Q: What does r²SCAN give for AlAs (aluminum arsenide) in F4̄3m (uniaxial tension along [111] superimposed on a constant hydrostatic tensile stress of 2 GPa, other stress components relaxed, stress and strain relative to the hydrostatic state)?
A: The volumetric strain at a tensile strain of 1% is 0.7 %, the volumetric strain at a tensile strain of 2.5% is 1.7 %, the volumetric strain at a tensile strain of 5% is 3.5 %, the volumetric strain at a tensile strain of 7.5% is 5.4 %, the volumetric strain at a tensile strain of 10% is 7.4 % and the volumetric strain at a tensile strain of 12.5% is 9.6 %.

Q: What does r²SCAN give for BaF₂ (barium fluoride) in Fm3̄m (fluorite structure, (111)[112̄] shear, other stress components relaxed) (remark: past the peak, where the crystal may have given way; past the first instability in r2SCAN)?
A: The shear-induced dilatation at 35.9% shear strain is 5.8 %.

Q: What does r²SCAN give for ScN (scandium mononitride) in Fm3̄m (stretched along [111], otherwise unconstrained) (remark: past the first instability in r2SCAN)?
A: The volumetric strain at a tensile strain of 25% is 22.3 %, the volumetric strain at a tensile strain of 27.5% is 25.4 %, the volumetric strain at a tensile strain of 30% is 28.4 %, the volumetric strain at a tensile strain of 32.5% is 31.4 %, the volumetric strain at a tensile strain of 35% is 34.2 % and the volumetric strain at a tensile strain of 37.5% is 36.9 %.

Q: What does r²SCAN give for an ordered alloy with tellurium at a site fraction x = 1/16 on the silicon sublattice of Si (silicon) in Fd3̄m (neutral Si₁₅Te supercell, space group R3m, uniaxial tension along [111], all other stress components relaxed) (remark: the cell distorts with no load, and only one orientation of that was followed; a metastable form, as the cell has a lower one with no load)?
A: The volumetric strain at a tensile strain of 1% is 0.6 %, the volumetric strain at a tensile strain of 2.5% is 1.4 %, the volumetric strain at a tensile strain of 5% is 2.9 %, the volumetric strain at a tensile strain of 7.5% is 4.6 %, the volumetric strain at a tensile strain of 10% is 6.5 % and the volumetric strain at a tensile strain of 12.5% is 8.5 %.

Task: estimate the r²SCAN result for Ru in Fm-3m (in biaxial tension in (110), equal strains in the plane, free along its normal) (remark: past the first instability in r2SCAN).
Answer: ΔV/V_0 at 15% biaxial strain 22.8 % and ΔV/V_0 at 16% biaxial strain 23.6 %

Task: estimate the PBEsol result for Co in P63/mmc (in biaxial tension in (10-10), equal strains in the plane, free along its normal) (remark: past the first instability in PBEsol).
Answer: ΔV/V_0 at 8% biaxial strain 10.0 %, ΔV/V_0 at 10% biaxial strain 12.2 %, ΔV/V_0 at 11.4% biaxial strain 13.5 %, ΔV/V_0 at 12% biaxial strain 14.0 %, ΔV/V_0 at 13% biaxial strain 14.7 % and ΔV/V_0 at 14% biaxial strain 15.9 %

Q: What does r²SCAN give for BAs (boron arsenide) in F4̄3m ((110) biaxial tension, equal in-plane strains, zero out-of-plane normal stress)?
A: The ΔV/V_0 at 0.8% biaxial strain is 1.4 %, the ΔV/V_0 at 2% biaxial strain is 3.6 %, the ΔV/V_0 at 4% biaxial strain is 7.3 %, the ΔV/V_0 at 6% biaxial strain is 11.2 %, the ΔV/V_0 at 8% biaxial strain is 15.2 % and the ΔV/V_0 at 10% biaxial strain is 19.4 %.

Task: estimate the r²SCAN result for the Cu-Zn compound CuZn in Pm3̄m (shear plane (112), shear direction [1̄1̄1], remaining stresses zero).
Answer: shear-induced dilatation at 6.6% shear strain 0.0 %, shear-induced dilatation at 7% shear strain 0.0 % and shear-induced dilatation at 10.5% shear strain 0.0 %